hydroxylated monoclinic HfO2(-111), with 2.3 terminal OH and 2.3 bridging OH per nm², reaction O-H* + ZnMe2 → O-ZnMe* + CH4 (first ligand exchange), 1.31 nm² cell | transition-state theory on rev-vdW-DF2//r²SCAN+rVV10 (remark: r2SCAN+rVV10 missed its lab check on barriers; the reference surface relaxed to a lower form) | log10 of the gas-surface reaction rate per available site (s⁻¹) at a reactant partial pressure of 1 Torr and 100 °C: 2.1 | log10 of the gas-surface reaction rate per available site (s⁻¹) at a reactant partial pressure of 1 Torr and 200 °C: 1.8 | log10 of the gas-surface reaction rate per available site (s⁻¹) at a reactant partial pressure of 1 Torr and 300 °C: 1.7 | log10 of the gas-surface reaction rate per available site (s⁻¹) at a reactant partial pressure of 1 Torr and 400 °C: 1.6 | base-10 logarithm of the forward reaction rate constant (s⁻¹) from the adsorbed complex at 100 °C: 3.5 | base-10 logarithm of the forward reaction rate constant (s⁻¹) from the adsorbed complex at 200 °C: 5.7
cubic CaF2, F self-interstitial complexed with an interstitial H atom, charge 0, C3v symmetry, local vibrational mode: the 2nd highest of 4, a bend or wag of H across its bond to F, 2-fold degenerate | HSE06 at r²SCAN's lattice | wave number within the harmonic approximation: 1193 cm^-1
Al0.25Ga0.75N(0001)–Al2O3 interface structure, added F atom (bonded to 1 Ga at 1.83 Å and 1 Al at 1.96 Å with an angle of 136°; 0.7 Å into the amorphous Al2O3 from the interface at the Ga face (0001) of Al0.25Ga0.75N) at a Ga dangling bond (backed by three N) with added F (charge 0; 0.2 Å into the Al0.25Ga0.75N from the interface at the Ga face (0001) of Al0.25Ga0.75N) in a stack | r²SCAN ΔSCF on HSE06 geometries (remark: atoms' shifts narrowly missed their lab check; one small model of the interface; the glass has partly ordered) | F 1s line position on the binding-energy scale (Al0.25Ga0.75N VBM at zero, calibrated to one measured line): 683.82 eV
α-quartz SiO2 (P3221, trigonal), As on the Si site complexed with Sn on the Si site, charge 0, spin 1/2, about C1 symmetry, nucleus: As with 4 O at 1.74 to 1.83 Å, part of the defect and with the most spin | HSE06 (remark: this charge is never the stable one) | CQ(⁷⁵As): -90.2 MHz | asymmetry of the EFG tensor: 0.47 | Voronoi spin population of the atom: 0.431 electrons | s-orbital spin population in the atom's PAW sphere: 0.170 electrons | PAW-sphere p spin population of the atom: 0.106 electrons | d-orbital spin population in the atom's PAW sphere: 0.019 electrons
B at a subsurface interstitial site of Ir(100), B: 1.7 at./nm², strongest-binding site 2.15–4.3 Å deep | RPBE on rescaled rev-vdW-DF2 geometries (remark: the same calculation in rev-vdW-DF2 missed its lab check on pure metals; the real surface reconstructs, unlike this one) | formation energy of absorbed B from gas-phase BH3 with 3/2 H2(g) as by-product (negative means exothermic): -0.28 eV | energy difference ΔE with respect to B at the surface adsorption site: 1.94 eV
2H-MoS2 (P63/mmc), C on S's site next to Re on Mo's site, 2H polytype, at the measured lattice, charge +1, Cs symmetry, local vibrational mode: the highest of 3 | r2SCAN | kinetic energy distribution (KED) fraction for the C atom in the defect: 0.94 | fraction of the mode's kinetic energy on a Mo atom 2.02 Å from the defect's C atom: 0.03 | tilt of the defect C atom's oscillation direction away from the c-axis: 88 deg
CH3CCHC(CH2)O adsorbed on Ni/Si-terminated NiSi(010) (axes b < a < c) | rev-vdW-DF2 | net charge of the adsorbed species by Bader analysis: -1.92 e | Δφ on adsorption at 1.16 nm² per adsorbate: -0.67 eV | highest harmonic wavenumber of the adsorbate: 3036 cm^-1
In-Ga-O in the amorphous phase (In:Ga at. ratio 2:1), In atom (bonded to 6 O; 3.91 Å from the defect) at an O vacancy holding two H (charge 0; as two H on metals; the missing O was bonded to 2 In and 1 Ga; nearest metals Ga at 1.9 Å, In at 2.0 Å, In at 2.1 Å, In at 3.4 Å and In at 3.8 Å) | r2SCAN (remark: not checked against measurements; a learned potential made the glass; the structure isn't a minimum in HSE06; includes a lasting rearrangement of the glass; with the core hole its sign may differ) | initial-state In 1s core-level binding energy shift relative to the In average in the defect-free film: -0.20 eV | In 1s binding energy shift in the initial-state approximation, relative to the same atom without the defect: -0.21 eV